DFT results

In experiments on MgTi2O5 (Cmcm), the refractive index is 2.23 (at 589 nm, greatest principal value) and the refractive index is 2.11 (at 589 nm, least principal value). With r²SCAN shifted to the HSE06 gap, we obtain for MgTi2O5 (space group Cmcm) an index of refraction for a-polarized light (589 nm) of 1.88, a refractive index along the b axis at 589 nm of 2.03 and a refractive index along the c axis at 589 nm of 1.86.
Calculations on Ti4NbGa3 (space group I4/mmm) with r²SCAN yield a formation energy of -0.4 eV atom⁻¹.
With r²SCAN, we obtain for SrCd11 (space group I4_1/amd) a cell volume per atom of 23 Å³/atom.
Calculations on SrNiF4 (space group P2_1/c) with r²SCAN+U yield an average spin moment per Ni atom including induced moments of 2 μ_B.
Calculations on CuCdCr4Se8 (space group F-43m) with r²SCAN yield a V_zz at the Cu nucleus of 0.00 ×10²¹ V/m², a V_zz at the Cd nucleus of 0.00 ×10²¹ V/m², a V_zz at the Cr nucleus of -0.69 ×10²¹ V/m², a chromium electric field gradient (EFG) asymmetry parameter of 0.00, a Cr quadrupolar coupling magnitude of 2.50 MHz and a max. NQR freq. (Cr) of 1.25 MHz.
With r²SCAN+U, we obtain for K2TlPuBr6 (space group P2_1/c) a spin splitting between the valence band edges of 0.63 eV and a spin splitting between the conduction band edges of 1.67 eV.
Calculations on Sc2IrSi3 (space group Cm) with r²SCAN yield a Sc 3d partial density of states at the Fermi level per eV per Sc atom of 0.81, an Ir 5d partial density of states at the Fermi level per eV per Ir atom of 0.37 and a Si 3p partial density of states at the Fermi level per eV per Si atom of 0.26.
With r²SCAN, we obtain for LaNi2Al2 (space group P4/nmm) a nearest-neighbour bond length d(Ni–Al) of 2.40 Å and a nearest-neighbour bond length d(La–Ni) of 3.18 Å.
With r²SCAN, we obtain for TaRh2Zn (space group I4/mmm) a mean imaginary part of the interband dielectric function from 800 to 2500 nm of 23.
Calculations on Ca3Au8Si3 (space group C2/m) with r²SCAN yield a Fermi-level DOS including spin-orbit effects of 0.36 per eV per atom.
Calculations on C24H16Cd2N14O6 (space group P-1) with r²SCAN+rVV10 yield an avg. Bader vol. (Cd) of 14.6 Å³, an avg. Bader vol. (C) of 9.9 Å³, an avg. Bader vol. (O) of 16.4 Å³, an avg. Bader vol. (N) of 13.0 Å³ and an avg. Bader vol. (H) of 5.9 Å³.
Calculations on Y6BiSb2As3 (space group C2/m) with r²SCAN+rVV10 yield a λ_dip (reflectance) of 500 nm and a reflectance at the dip of 34 %.
Calculations on CrRh9Ir2 (space group P4/mmm) with r²SCAN yield a Cr 3d orbital occupancy per atom of 4.9, a normalized first moment of the occupied Cr 3d projected density of states about E_F of -2.23 eV, a Rh 4d orbital occupancy per atom of 8.1, a normalized first moment of the occupied Rh 4d projected density of states about E_F of -3.20 eV, an Ir 5d orbital occupancy per atom of 7.8 and a normalized first moment of the occupied Ir 5d projected density of states about E_F of -3.52 eV.
With r²SCAN+rVV10 shifted to the HSE06 gap, we obtain for Rb2Ac2PaSe6 (space group C2/m) a computed energy difference ΔE (absorption onset minus band gap) of 0.03 eV, an optical absorption edge at 10 μm⁻¹ (direct transitions only) of 4.48 eV, a direct-transition absorption coefficient α(589 nm) of 0.00 per μm and an ideal solar cell efficiency for a 0.5 μm thick absorber with direct absorption only of 9.3 %.
With r²SCAN+rVV10, we obtain for CrSb2S6 (space group C2/m) a DOS(E_F) of 0.26 per eV per atom.
With r²SCAN, we obtain for Li4CrU3S8 (space group C2/m) a magnetization M of 0.8 Bohr magnetons per atom.
Calculations on Tl3Hg2PaSe6 (space group C2/m) with r²SCAN+rVV10 yield an avg. Bader vol. (Tl) of 30.4 Å³, an avg. Bader vol. (Hg) of 24.9 Å³, an avg. Bader vol. (Pa) of 20.2 Å³ and an avg. Bader vol. (Se) of 30.9 Å³.
Calculations on Zr4CoAg (space group P4/mcc) with r²SCAN yield a cell volume per atom of 20 Å³/atom.
With HSE06, we obtain for Sr3Cu2Cd2P4 (space group P-3m1) a computed smallest valence-to-conduction band separation at the same k-point of 1.25 eV and a computed SOC-corrected band gap of 0.94 eV.
With r²SCAN, we obtain for Pd4PtCu (space group P2/m) a formation energy of -0.1 eV atom⁻¹.
With r²SCAN, we obtain for LiMg(SO4)F (space group P-1) an energy separation ΔE to the next valence band of 0.05 eV.
With r²SCAN+U+rVV10, we obtain for TlAgFeCl5 (space group C2/c) an avg. Bader vol. (Tl) of 30.8 Å³, an avg. Bader vol. (Ag) of 21.1 Å³, an avg. Bader vol. (Fe) of 11.4 Å³ and an avg. Bader vol. (Cl) of 31.4 Å³.
Calculations on Ac2CdZrO6 (space group P21/c) with r²SCAN yield a Cd 4d orbital occupancy per atom of 9.9, a Cd 4d-band center vs. VBM (occupied states) of -6.34 eV, an Ac 6d orbital occupancy per atom of 1.1, an Ac 6d-band center vs. VBM (occupied states) of -2.34 eV, an Ac 5f orbital occupancy per atom of 0.4 and an Ac 5f-band center vs. VBM (occupied states) of -1.82 eV.
With r²SCAN, we obtain for Y4CoRh3 (space group P4/mmm) a formation energy of -0.7 eV atom⁻¹.